Simulation summary

1. Li2AgSb in F-43m, (110) surface, ending in Li2AgSb over Li2AgSb, from the bulk band edges: r2SCAN CBM depth below vacuum 3.07 eV
2. AgZn2AlTe4 in #121: r²SCAN+rVV10 distance between the nearest aluminum and tellurium atoms 2.62 Å, distance between the nearest zinc and tellurium atoms 2.65 Å, distance between the nearest silver and tellurium atoms 2.76 Å
3. Ba2Ho(BO3)2Cl in P21/m, Si on B's site, site 2e at 0.62 0.25 0.27, in the growth that favours it most: r²SCAN with HSE06 band edges ΔE_f(q = +1) with the Fermi energy at the VBM -2.07 eV, ΔE_f(q = 0) with the Fermi energy at the VBM 2.22 eV, ΔE_f(q = -1) with the Fermi energy at the VBM 6.58 eV
4. (0001) Ba3P6O6N8 surface in #147, outermost layer a half-occupied layer of Ba, subsurface Ba and 3 O, from the bulk band edges: HSE06 ionization potential (IP) 3.82 eV
5. tetracalcium trialuminate in #217, H(i) center: r²SCAN with HSE06 band edges trap level E_t − E_v (0/+1) 3.76 eV, trap depth E_c − E_t (0/+1) 1.81 eV
6. (1 0 0) MnFeSi2 surface in #4, outermost layer Mn, subsurface Si: r2SCAN sphere-integrated magnetisation of the outermost manganese atoms 3.22 Bohr magnetons, sphere-integrated magnetisation of the outermost iron atoms 1.81 Bohr magnetons
7. CaMg2Sb2 in P-3m1, (10-12) surface, ending in Sb over Mg, from the bulk band edges: HSE06 ionization potential (IP) 4.53 eV
8. rubidium hypophosphite in #62, V(H) center, multiplicity 4, Wyckoff letter c, fractional position -0.02, 0.25, 0.55: r²SCAN with HSE06 band edges (remark: From another starting structure this defect rearranged the whole cell, so a lower form exists, its energies are upper limits, and its levels may be wrong) trap level E_t − E_v (0/+1) 2.25 eV, trap depth E_c − E_t (0/+1) 4.53 eV, trap level E_t − E_v (−1/0) 4.34 eV, trap depth E_c − E_t (−1/0) 2.44 eV
9. (1 1 0) cobalt antimony sulfide surface in #198, outermost layer 2 Sb, subsurface CoSbS, from the bulk band edges: r2SCAN ionization potential (IP) 4.90 eV
10. (0 1 0) Tm2Al3Si2 surface in #12, outermost layer Tm2Al3Si2, subsurface Tm2Al3Si2: r2SCAN scalar surface stress ½ Tr f (positive if tensile) 2.3 N/m
11. YSi3N5 in #19, O(N) center, 4a site at x = 0.18, y = 0.7, z = 0.7, growth conditions giving the lowest defect formation energy: r²SCAN with HSE06 band edges ΔE_f(q = +1) with the Fermi energy at the VBM -1.96 eV, ΔE_f(q = -1) with the Fermi energy at the VBM 6.17 eV
12. (0 0 1) SrPdSi3 surface in #107, outermost layer Sr, subsurface Si and, on the other side, outermost layer Pd, subsurface 2 Si: r2SCAN mean specific surface energy 1.15 J/m2, average isotropic surface stress (positive = tensile) 0.5 N/m
13. SrGaTaO5 in #15, V(O) center, 8f (0.2, 0.44, 0.91): r²SCAN with HSE06 band edges (remark: further charges may be stable) emission linewidth at 300 K for hole capture by the 0 charge state 0.72 eV
14. HZO in #7, (F(O)–O(i)) defect complex, ordered alloy phase: r2SCAN (remark: the host may rearrange around F_O–O_i(-3)) association energy (F(O) (q = -1) + O(i) (q = -2) → (F(O)–O(i)) (q = -3), isolated defects minus complex) 1.07 eV
15. zinc blende gallium arsenide, Na(i) center, defect formation energy minimized over growth conditions: r²SCAN with HSE06 band edges formation energy with the Fermi level at midgap 1.21 eV
16. holmium tantalate in #15, Ta(i) center: r²SCAN with HSE06 band edges number of unpaired electrons in the +5 charge state 0.00, number of unpaired electrons in the +3 charge state 0.00, number of unpaired electrons in the +2 charge state 1, number of unpaired electrons in the +1 charge state 0.00, number of unpaired electrons in the 0 charge state 1, number of unpaired electrons in the -1 charge state 0.00
17. HfSnSi2O7 in #5, V(O) center, multiplicity 4, Wyckoff letter c, fractional position 0.14, 0.19, 0.26: DD-RSH-CAM trap level E_t − E_v (0/+2) 2.67 eV, trap depth E_c − E_t (0/+2) 2.52 eV, trap level E_t − E_v (−1/0) 2.99 eV, trap depth E_c − E_t (−1/0) 2.20 eV, trap level E_t − E_v (−2/−1) 4.56 eV, trap depth E_c − E_t (−2/−1) 0.63 eV
18. zinc-blende BeS in F-43m, Be vacancy, in the growth that favours it most: r²SCAN with HSE06 band edges formation energy with the Fermi level at midgap 1.42 eV
19. (0 0 1) barium titanate surface in #20, outermost layer O (out of BaO3), subsurface Ti, from the bulk band edges: r2SCAN ionization potential (IP) 8.34 eV
20. Ag3Sn2Ge3P6 in I-43m, (110) surface, ending in half a plane of Ag over Ge2P3, from the bulk band edges: r2SCAN ionization potential (IP) 4.99 eV
21. full-Heusler Fe2TiSi, As(Si) center, defect formation energy minimized over growth conditions: r²SCAN with HSE06 band edges ΔE_f(q = +1) with the Fermi energy at the VBM 0.47 eV, ΔE_f(q = 0) with the Fermi energy at the VBM 2.40 eV
22. B1 magnesium oxide, (Ga(Mg)–H(i)) defect complex: r2SCAN metastable trap level E_t − E_v (+1/+2) 3.67 eV, metastable trap level E_t − E_v (0/+1) 2.89 eV, metastable trap level E_t − E_v (−1/0) 5.67 eV, metastable trap level E_t − E_v (−2/−1) 5.25 eV
23. Sr7GeN6 in #60, Al(Ge) center: r²SCAN with HSE06 band edges trap level E_t − E_v (−1/0) 0.61 eV, trap depth E_c − E_t (−1/0) 1.54 eV
24. (0 0 1) TiPtSi surface in #62, outermost layer Pt, subsurface Si: r2SCAN electron work function 4.49 eV